| compound | symmetry | system | functional | remark | result |
|---|---|---|---|---|---|
| (0001)-oriented β-Si3N4 with 6.0 NH2 and 6.0 NH surface species per nm² | - | band of the Si-N stretch of NH2 bonded to Si (mixed with the motion of the slab's own bonds; 3 modes per cell) at the reacting site before the step N-H* + MoCl5 → N-MoCl4* + HCl, simulation cell of 1.5 nm² | PBEsol | such values missed their lab check in r2SCAN+rVV10 | mean harmonic wavenumber weighted by IR intensity 821 cm^-1 |
| wurtzite AlN with 4.17% Ga and 4.17% Y on the cation sublattice | - | zero stress, one Al44Ga2Y2N48 special quasirandom structure (SQS), single-domain | PBEsol | the same calculation in r2SCAN+rVV10 missed its lab check | piezoelectric coefficient d33 6.9 pm/V; piezoelectric coefficient d31 -2.9 pm/V; piezoelectric coefficient d15 -3.6 pm/V; piezoelectric strain coefficient d33,f of a laterally clamped film, along c 4.92 pm/V |
| dissociation of an isolated MoF2Cl molecule into MoF2 and Cl⁻ upon capture of a free electron | - | - | CCSD(T)//ωB97X-D3(BJ) | not checked against measurements | thermodynamic threshold (T = 0 K) 0.59 eV |
| reaction TiCpN* → Ti(Cp)* + N* on N/Ti-terminated TiN(100) | - | - | harmonic transition-state theory on RPBE//rev-vdW-DF2 | - | log10 of the forward rate coefficient in s⁻¹ at 200 °C -15.9; log10 of the forward rate coefficient in s⁻¹ at 300 °C -10.7; log10 of the forward rate coefficient in s⁻¹ at 400 °C -7.0; log10 k_b (s⁻¹ per site, unit coverages) at 300 °C 11.6 |
| surface-bound Al(CH3CH(CH2)CH3)Cl2 on Al3Sc (111), Al/Sc-terminated | - | - | rev-vdW-DF2 | this method missed its lab check | adsorption energy (negative values indicate binding) -1.92 eV; formation energy (reference phases: Al(s), CH4(g), HCl(g), H2(g)) -1.53 eV |
| Ru(0001)/a-SiO2/Ru(0001) stack with 1.1 extra O atoms per nm² | - | Si atom (bonded to 3 O at 1.62 to 1.67 Å and 1 Si at 2.49 Å; 1.3 Å from the defect's centre; 2.9 Å into the amorphous SiO2 from the electrode's outer plane) at an O vacancy (3.8 Å into the amorphous SiO2 from the electrode's outer plane) in a stack | LAK ΔSCF on r2SCAN geometries | atoms' shifts narrowly missed their lab check; one small model of the interface; the shift's zero is unsure by a few tenths of an eV; the frozen core made Si's shifts 12% too large in test molecules | shift in the silicon 2p core-electron binding energy from its mean between 3 and 5.5 Å from the metal in defect-free amorphous SiO2 -2.19 eV |
| TiSi2 | Fddd | Mg migration by the interstitial mechanism, axes a < b < c | r2SCAN | not checked against measurements; a lower, disordered structure isn't counted | migration barrier E_m (∥ [101]) 0.55 eV; 3D migration barrier 0.97 eV; dissolution energy of Mg at the rate-limiting saddle point (reference: bulk magnesium) 4.30 eV; energy cost of the true interstitial over the most stable form, where it replaces a host atom on its site 0.40 eV; activation energy for migration as a true interstitial, with no stop on a host atom's site 0.96 eV |
| an isolated pair of neutral N and Zr atoms | - | lowest electronic state found, classical scattering by the repulsive part of the potential, by centre-of-mass energy | scalar-relativistic ωB97M-V | not checked against measurements | diffusion cross-section Q⁽¹⁾ at E = 100 eV 2.49 Å²; diffusion cross-section Q⁽¹⁾ at E = 300 eV 1.53 Å²; diffusion cross-section Q⁽¹⁾ at E = 1000 eV 0.730 Å²; diffusion cross-section Q⁽¹⁾ at E = 3000 eV 0.322 Å² |
| Cl2 adsorbed on hydroxylated hexagonal La2O3(0001) with 10.0 OH per nm² | - | coverage 0.83 per nm², reacted: split into 2 × Cl (on La), 1 Cl-Cl bond opened | r2SCAN+rVV10 | not checked against measurements; one of several forms of this termination; the surface is metastable, as it has a lower form; other products may be lower | reaction energy for chemisorption from the gas, with reaction at the surface (negative = exothermic) -2.17 eV |
| Ti substituting for Al at the 180° domain wall on (11-20) in wurtzite AlN | - | armchair-oriented inversion boundary, net defect charge +1 e, 107 Å² of interface per defect | r2SCAN on r2SCAN+rVV10 geometries | not checked against measurements; uncorrected for its images' field, which can attract the wall | E_bind (defect–wall, positive when attractive) 0.073 eV; absolute energy difference between the two domains 0.000 eV |
| HfO2 | Pca21 | Cr on Hf's site | r2SCAN | - | unpaired electron number in the q = +2 state 0.0; unpaired electron number in the q = +1 state 1; unpaired electron number in the q = 0 state 2; unpaired electron number in the q = -1 state 3; unpaired electron number in the q = -2 state 4; unpaired electron number in the q = -4 state 4 |
| electron-impact cracking of Mo(CO)2(NH3) gas to Mo(CO)(NH3)⁺ + CO + 2e⁻ | - | - | r2SCAN-D4//ωB97X-D3(BJ) | not checked against measurements; a ground state's spin is unsure | thermodynamic threshold (T = 0 K) 7.69 eV |